Simulation summary

| compound | system | method | remark | result |
|---|---|---|---|---|
| gas-phase reaction Ni(iPr-dad)2 → Ni(CH3CH(CH3)NCHCHNCHCH3)(iPr-dad) + CH3 | iPr-dad: 1,4-diisopropyl-1,4-diazabutadiene | rev-vdW-DF2//PBE0-D3(BJ) | not checked against measurements; a ground state's spin is unsure | 298 K enthalpy of reaction 237.5 kJ mol⁻¹ |
| the gas-phase silylation CuCl + SiHCl3 → Cu(SiCl3) + HCl | - | CCSD(T)//ωB97X-D3(BJ) | not checked against measurements | H(products) − H(reactants) at 298 K 53.1 kJ mol⁻¹ |
| the gas-phase reaction Ir(iPr-amd)(cod) + H2 → IrH(cod) + HiPr-amd | cod: 1,5-cyclooctadiene, iPr-amd: N,N'-diisopropylacetamidinato | r2SCAN-D4//PBE0-D3(BJ) | not checked against measurements | molar enthalpy of reaction, Δ_rH_m, at 298 K 166.0 kJ mol⁻¹ |
| gas-phase reaction BiH2(NHtBu) → BiH + tBuNH2 | - | PBE0-D3(BJ) | not checked against measurements; spin-orbit coupling is treated only roughly | molar enthalpy of reaction, Δ_rH_m, at 298 K -22.2 kJ mol⁻¹; reaction entropy at 298 K and 1 bar 138 J/(mol K) |
| the gas-phase protolysis GeCl4 + CH3OH → GeCl3OCH3 + HCl | - | PBE0-D3(BJ)//ωB97X-D3(BJ) | - | H(products) − H(reactants) at 298 K 21.2 kJ mol⁻¹ |
| gas-phase reaction Ti(vinyl)4 → TiH(vinyl)3 + C2H2 | - | r2SCAN-D4//PBE0-D3(BJ) | not checked against measurements | molar enthalpy of reaction, Δ_rH_m, at 298 K 174.7 kJ mol⁻¹ |
| gas-phase reaction MoI4 + SiH4 → MoHI3 + SiH3I | - | PBE0-D3(BJ) | not checked against measurements | molar enthalpy of reaction, Δ_rH_m, at 298 K 58.0 kJ mol⁻¹; reaction entropy at 298 K and 1 bar 41 J/(mol K) |
| the gas-phase protolysis Cu(iPr-amd) + HCl → CuCl + HiPr-amd | HiPr-amd: N,N'-diisopropylacetamidine, iPr-amd: N,N'-diisopropylacetamidinate | PBE0-D3(BJ)//ωB97X-D3(BJ) | the same calculation in ωB97M-V missed its lab check on transition metals' reaction enthalpies | H(products) − H(reactants) at 298 K -70.5 kJ mol⁻¹ |
| the gas-phase protolysis MoO2Br2 + (CH3)3CNH2 → MoO2((CH3)3CNH)Br + HBr | - | ωB97M-V//ωB97X-D3(BJ) | this method missed its lab check on transition metals' reaction enthalpies | H(products) − H(reactants) at 298 K 16.7 kJ mol⁻¹; molar Gibbs energy change on reaction at 100 °C and a pressure of 1 bar 26.5 kJ mol⁻¹; molar Gibbs energy change on reaction at 200 °C and a pressure of 1 bar 29.5 kJ mol⁻¹; molar Gibbs energy change on reaction at 300 °C and a pressure of 1 bar 32.4 kJ mol⁻¹; molar Gibbs energy change on reaction at 400 °C and a pressure of 1 bar 35.3 kJ mol⁻¹ |
| protonolysis reaction SiF4(g) + HCOOH(g) → SiF3OCHO(g) + HF(g) | - | ωB97M-V//ωB97X-D3(BJ) | - | H(products) − H(reactants) at 298 K 54.3 kJ mol⁻¹; molar Gibbs energy change on reaction at 100 °C and a pressure of 1 bar 55.9 kJ mol⁻¹; molar Gibbs energy change on reaction at 200 °C and a pressure of 1 bar 56.4 kJ mol⁻¹; molar Gibbs energy change on reaction at 300 °C and a pressure of 1 bar 56.8 kJ mol⁻¹; molar Gibbs energy change on reaction at 400 °C and a pressure of 1 bar 57.1 kJ mol⁻¹ |
| the gas-phase ligand exchange Rh(CH2CHCH2)(CO)2 + Si2H6 → RhH(CO)2 + CH2CHCH2SiH2SiH3 | - | PW6B95-D3(BJ)//ωB97X-D3(BJ) | not checked against measurements | H(products) − H(reactants) at 298 K 115.4 kJ mol⁻¹ |
| gas-phase reaction InH2Me → InH + CH4 | - | ωB97M-V//PBE0-D3(BJ) | not checked against measurements | molar enthalpy of reaction, Δ_rH_m, at 298 K -18.8 kJ mol⁻¹; Gibbs energy change on reaction at 298 K and 1 bar -50 kJ mol⁻¹; Gibbs energy change on reaction at 500 K and 1 bar -71 kJ mol⁻¹; Gibbs energy change on reaction at 700 K and 1 bar -91 kJ mol⁻¹ |
| ligand-exchange pathway from MoO2Cl2 + Al(CH3)3 to MoO2(CH3)Cl + Al(CH3)2Cl in the gas phase | - | PBE0-D3(BJ)//ωB97X-D3(BJ) | not checked against measurements | H(products) − H(reactants) at 298 K -51.8 kJ mol⁻¹ |
| gas-phase reaction GaH2(iBu) → GaH3 + Me2C=CH2 | - | CCSD(T)//PBE0-D3(BJ) | not checked against measurements | molar enthalpy of reaction, Δ_rH_m, at 298 K 95.7 kJ mol⁻¹ |
| gas-phase ligand exchange Ru(C2H5)Cp(CO)2 + SiH3N(CH3)2 → Ru(N(CH3)2)Cp(CO)2 + SiH3CH2CH3 | - | PBE0-D3(BJ)//ωB97X-D3(BJ) | not checked against measurements | H(products) − H(reactants) at 298 K 68.5 kJ mol⁻¹ |
| gas-phase reaction AlH(CH3)Br → AlHBr + CH3 | - | PBE0-D3(BJ) | not checked against measurements | 298 K enthalpy of reaction 330.4 kJ mol⁻¹; reaction entropy at 298 K and 1 bar 143 J/(mol K) |
| gas-phase reaction Ru(dmbd)(CO)2 + Si(NH2)4 → RuH(NHSi(NH2)3)(dmbd)(CO)2 | second reactant: a molecular model of an amino group; surface modeled: silicon nitride; dmbd: 2,3-dimethylbutadiene | ωB97M-V//ωB97X-D3(BJ) | not checked against measurements; the pair has a much lower bound form, so the molecule may stay on the site instead; the new group bends back onto the metal, which a surface may not allow; the path may end in a higher isomer of the product | H(products) − H(reactants) at 298 K 5.1 kJ mol⁻¹; molar Gibbs energy change on reaction at 100 °C and a pressure of 1 bar 76.3 kJ mol⁻¹; molar Gibbs energy change on reaction at 200 °C and a pressure of 1 bar 96.1 kJ mol⁻¹; molar Gibbs energy change on reaction at 300 °C and a pressure of 1 bar 115.9 kJ mol⁻¹; molar Gibbs energy change on reaction at 400 °C and a pressure of 1 bar 135.6 kJ mol⁻¹ |
| gas-phase reaction Zn(NMe2)2 + H2S → Zn(NMe2)(SH) + HNMe2 | - | PBE0-D3(BJ) | not checked against measurements | molar enthalpy of reaction, Δ_rH_m, at 298 K -86.2 kJ mol⁻¹; reaction entropy at 298 K and 1 bar 26 J/(mol K) |
| gas-phase reaction TaCl4(NHtBu) → TaCl4(NH2) + Me2C=CH2 | - | ωB97M(2)//PBE0-D3(BJ) | not checked against measurements | molar enthalpy of reaction, Δ_rH_m, at 298 K 69.3 kJ mol⁻¹ |
| gas-phase reaction TaI3 → TaI2 + I | - | r2SCAN+rVV10//PBE0-D3(BJ) | not checked against measurements; a ground state's spin is unsure | 298 K enthalpy of reaction 324.6 kJ mol⁻¹ |
| gas-phase reaction SiH3F → SiH2 + HF | - | CCSD(T)//PBE0-D3(BJ) | - | molar enthalpy of reaction, Δ_rH_m, at 298 K 348.1 kJ mol⁻¹ |
| gas-phase reaction ZrCp2Cl2 + NH3 → ZrCpCl2(NH2) + CpH | - | PBE0-D3(BJ) | not checked against measurements | molar enthalpy of reaction, Δ_rH_m, at 298 K 85.4 kJ mol⁻¹; reaction entropy at 298 K and 1 bar 42 J/(mol K) |
| gas-phase reaction AlI3 + H2S → AlI2(SH) + HI | - | PBE0-D3(BJ) | not checked against measurements | molar enthalpy of reaction, Δ_rH_m, at 298 K 32.1 kJ mol⁻¹; reaction entropy at 298 K and 1 bar 9 J/(mol K) |
| gas-phase reaction Bi(NiPr2)3 → Bi(NHiPr)(NiPr2)2 + propene | - | r2SCAN-D4//PBE0-D3(BJ) | not checked against measurements | molar enthalpy of reaction, Δ_rH_m, at 298 K 38.8 kJ mol⁻¹ |
| gas-phase ligand substitution of InF3 with SiH3N(CH3)2, giving In(N(CH3)2)F2 and releasing SiH3F | - | CCSD(T)//ωB97X-D3(BJ) | not checked against measurements | H(products) − H(reactants) at 298 K -60.3 kJ mol⁻¹ |
| the gas-phase reaction Al(CH3)Br2 → Al(CH3)Br + Br | - | rev-vdW-DF2//PBE0-D3(BJ) | not checked against measurements | 298 K enthalpy of reaction 404.5 kJ mol⁻¹ |
| ligand-exchange pathway from RhCl(PF3)2 + AlI3 to RhI(PF3)2 + AlClI2 in the gas phase | - | ωB97M-V//ωB97X-D3(BJ) | not checked against measurements | H(products) − H(reactants) at 298 K -44.2 kJ mol⁻¹; molar Gibbs energy change on reaction at 100 °C and a pressure of 1 bar -46.4 kJ mol⁻¹; molar Gibbs energy change on reaction at 200 °C and a pressure of 1 bar -47.1 kJ mol⁻¹; molar Gibbs energy change on reaction at 300 °C and a pressure of 1 bar -47.9 kJ mol⁻¹; molar Gibbs energy change on reaction at 400 °C and a pressure of 1 bar -48.7 kJ mol⁻¹ |
| gas-phase ligand exchange MoH2Cp2 + Al(C2H5)3 → MoH(C2H5)Cp2 + AlH(C2H5)2 | - | PBE0-D3(BJ)//ωB97X-D3(BJ) | not checked against measurements | H(products) − H(reactants) at 298 K 70.9 kJ mol⁻¹ |
| gas-phase reaction Al(CH3CH(CH2)CH3)2(CH3) → Al(CH3CH(CH2)CH3)(CH3CHCH2)(CH3) + CH3 | - | ωB97M-V//PBE0-D3(BJ) | not checked against measurements | 298 K enthalpy of reaction 320.3 kJ mol⁻¹ |
| gas-phase reaction SiPh(OMe)3 + NH3 → Si(NH2)(OMe)3 + C6H6 | - | r2SCAN-D4//PBE0-D3(BJ) | not checked against measurements | molar enthalpy of reaction, Δ_rH_m, at 298 K -58.4 kJ mol⁻¹ |
| gas-phase reaction WOF → WF + O | - | rev-vdW-DF2//PBE0-D3(BJ) | not checked against measurements | 298 K enthalpy of reaction 802.8 kJ mol⁻¹ |
| gas-phase oxidative addition of SiH4 to NiCl2 to form NiH(SiH3)Cl2 | - | PBE0-D3(BJ)//ωB97X-D3(BJ) | the same calculation in ωB97M-V missed its lab check on transition metals' reaction enthalpies; spin-contaminated; a species has a lower, rearranged form; a species is a high-lying singlet, not what would really form | H(products) − H(reactants) at 298 K 152.3 kJ mol⁻¹ |